Calculated properties

[PBE] Al3PAs2 (C2221): density = 3.198 g/cc, average nearest-neighbor distance ⟨d_NN⟩ = 2.425 angstrom, lattice parameter a = 5.660 angstrom, cell parameter along the b axis = 16.97 angstrom, c-axis lattice parameter = 5.659 angstrom
[PBE] HfRu2IrO8 (C2/m): density of states N(E) averaged over approximately E_F ± 0.4 eV = 0.647 states/eV per atom